DFT-r2SCAN predicts that Sc3Mg2Ru (Cmmm, orthorhombic) has a formation enthalpy of -0.29 eV atom⁻¹.

r2SCAN+rVV10 gives CsUSe2 (R-3m) a formation enthalpy of -1.62 eV atom⁻¹.

DFT-r2SCAN gives La2AgZn3Sn4 (P-4m2, tetragonal) a formation enthalpy of -0.45 eV atom⁻¹.

DFT-r2SCAN gives HfCoIrGa (F-43m, cubic) a formation enthalpy of -0.70 eV atom⁻¹.

r2SCAN+rVV10 gives KLiAgI3 (P21/m) a formation enthalpy of -1.08 eV atom⁻¹.

DFT-r2SCAN predicts that K3Mg(CO3)(PO4) (Pmmn, orthorhombic) has a formation enthalpy of -2.37 eV atom⁻¹.

DFT-r2SCAN gives K2PdH2F8 (P2_1/c, monoclinic) a formation enthalpy of -2.13 eV atom⁻¹.

DFT-r2SCAN gives CaCu2F6 (C2/m, monoclinic) a formation enthalpy of -2.60 eV atom⁻¹.

r2SCAN+rVV10 predicts that C6H14CuN8O10 (P-1, triclinic) has a formation enthalpy of -0.50 eV atom⁻¹.

DFT-r2SCAN gives La2IrGa12 (P4/nbm, tetragonal) a formation enthalpy of -0.51 eV atom⁻¹.

DFT-r2SCAN predicts that Ni2PtCu2Zn2 (C2/m, monoclinic) has a formation enthalpy of -0.17 eV atom⁻¹.

DFT-r2SCAN predicts that PdCu3Al4 (P4/mmm) has a formation enthalpy of -0.38 eV atom⁻¹.

DFT-r2SCAN predicts that ScPdAgGa (F-43m, cubic) has a formation enthalpy of -0.57 eV atom⁻¹.

r2SCAN+rVV10 predicts that LaIn3Se6 (P2_1/m, monoclinic) has a formation enthalpy of -1.08 eV atom⁻¹.

DFT-r2SCAN gives NbFe3 (Fm-3m) a formation enthalpy of 0.03 eV atom⁻¹.

DFT-r2SCAN predicts that Y6Zn2S3 (C2/m, monoclinic) has a formation enthalpy of -1.31 eV atom⁻¹.

r2SCAN+rVV10 gives BaZnMnTe3 (Cmcm, orthorhombic) a formation enthalpy of -1.02 eV atom⁻¹.

DFT-r2SCAN gives Sr3Rh2Au2Ge4 (Immm) a formation enthalpy of -0.79 eV atom⁻¹.

DFT-r2SCAN gives CaSb10O10S6 (C2/c, monoclinic) a formation enthalpy of -1.17 eV atom⁻¹.

DFT-r2SCAN gives AgPdSe4 (P2/m, monoclinic) a formation enthalpy of -0.15 eV atom⁻¹.

DFT-r2SCAN predicts that Ca2Au3Ga4Sn (P-4m2) has a formation enthalpy of -0.55 eV atom⁻¹.

DFT-r2SCAN predicts that Hf3ZrZnGa11 (P4mm, tetragonal) has a formation enthalpy of -0.43 eV atom⁻¹.

DFT-r2SCAN gives Ba3Ga(BO3)3 (R-3, rhombohedral) a formation enthalpy of -2.85 eV atom⁻¹.

r2SCAN+rVV10 gives CsBa2SnS4Cl (I4/mcm, tetragonal) a formation enthalpy of -1.86 eV atom⁻¹.